DFT results

MgZrSb (I4/mmm) by DFT (r2SCAN) => lattice parameter a 4.364 Å, lattice parameter c 14.81 Å, calculated density 5.588 g/cm3, mean NN distance 2.945 Å, closest atom–atom distance 2.891 Å
double perovskite Sr2AlNbO6, Pt_Nb, 1 out of 4 by DFT (r2SCAN) => lattice parameter a 7.778 Å, mean dopant–neighbour distance over the 6 closest atoms 1.978 Å, atomic volume change ΔΩ/Ω_0 -0.440 %
Ti3Cr2Si3 (P63/mcm) by DFT (r2SCAN) => lattice parameter a 7.210 Å, lattice parameter c 4.803 Å
NbMo3Se4Te4 (No. 156) by r2SCAN+rVV10 => lattice parameter a 3.459 Å, lattice parameter c 27.13 Å
HfPd9Zn2 intermetallic (No. 123) by DFT (r2SCAN) => lattice parameter a 3.924 Å, lattice parameter c 11.68 Å
yttrium scandium oxide (Y3ScO6) (No. 148), In_Sc (site 1 of 2), 1 out of 4 by hybrid DFT (HSE06) => lattice parameter a 9.436 Å, lattice parameter c 10.99 Å, mean dopant–neighbour distance over the 6 closest atoms 2.153 Å, atomic volume change ΔΩ/Ω_0 0.682 %
calcium ruthenium cobalt germanide (Ca2Ru3CoGe4) (No. 115), Fe_Ru (site 1 of 3), 1 out of 9 by DFT (r2SCAN) => lattice parameter a 4.140 Å, lattice parameter c 10.15 Å, mean dopant–neighbour distance over the 4 closest atoms 2.305 Å, atomic volume change ΔΩ/Ω_0 -0.980 %
A15 V3Si (Pm-3n) by DFT (r2SCAN) => lattice parameter a 4.682 Å; vs measured: a = 4.722 Å (A15)
Rb2HgC4N4 (No. 227), P_C, 1 out of 16 by hybrid DFT (HSE06) => lattice parameter a 9.452 Å, lattice parameter c 13.34 Å, mean shortest interatomic distance from the doping site 1.520 Å, atomic volume change ΔΩ/Ω_0 0.972 %
PtAuCu6 intermetallic (No. 123) by DFT (r2SCAN) => lattice parameter a 3.708 Å, lattice parameter c 7.414 Å
LaIrAl (P-62m), Ga substituting for Al, 11.1% Ga by DFT (r2SCAN) => lattice parameter a 7.122 Å, lattice parameter c 4.283 Å, mean dopant–neighbour distance over the 6 closest atoms 2.827 Å, atomic volume change ΔΩ/Ω_0 0.014 %
Nb2Fe3Co (P63/mmc), Zn substituting for Fe, 1 in 18 by DFT (r2SCAN) => lattice parameter a 4.888 Å, lattice parameter c 7.890 Å, mean dopant–neighbour distance over the 6 closest atoms 2.479 Å, atomic volume change ΔΩ/Ω_0 0.191 %